DFT results

1. (0001)-oriented wurtzite-type AlN between Zr-terminated ZrB2(0001) electrodes at zero bias, 8-cation-layer film, ZrB2 (AlB2 structure) strained to the film lattice, abrupt monodomain model, polarization pointing from the first layer to the last: r2SCAN+rVV10 (remark: not checked against measurements) average atoms-in-molecules (AIM) charge per cation in cation layer 7 2.40 e, average atoms-in-molecules (AIM) charge per cation in cation layer 8 1.48 e
2. TiN/o-Hf0.5Zr0.5O2/TiN stack in short circuit ((001)-oriented Pca2_1 film, Ti-terminated (111) electrodes), 8 cation planes thick, ordered alloy, rock-salt TiN strained to fit the film, abrupt single-domain model, polarization counted from cubic fluorite, with 1/6 O added for each outermost cation at its top interface, polarized away from the top interface, planes counted from the interface that the polarization points away from: r2SCAN+rVV10 (remark: not checked against measurements; the film became distorted at an interface) average atoms-in-molecules (AIM) charge per cation in cation layer 7 2.53 e, average atoms-in-molecules (AIM) charge per cation in cation layer 8 1.96 e
3. wurtzite AlN(0001) capacitor with shorted CoAl(110) electrodes, 8-cation-layer film, CoAl (CsCl structure) strained to the film lattice, abrupt monodomain model, polarization pointing from the first layer to the last: r2SCAN+rVV10 (remark: not checked against measurements) average atoms-in-molecules (AIM) charge per cation in cation layer 7 2.40 e, average atoms-in-molecules (AIM) charge per cation in cation layer 8 2.27 e
4. shorted capacitor of wurtzite Al0.67Sc0.33N (0001) on Pt(111) and under Ti-ended TiN(111), 8 cation planes thick, ordered alloy with zigzag chains of the rarer cation, fcc Pt and rock-salt TiN strained to fit the film, abrupt single-domain model, polarized toward the top interface, planes counted from the interface that the polarization points away from: r2SCAN+rVV10 (remark: not checked against measurements; the top electrode is strained by up to 5.6%) average atoms-in-molecules (AIM) charge per cation in cation layer 7 2.23 e, average atoms-in-molecules (AIM) charge per cation in cation layer 8 1.76 e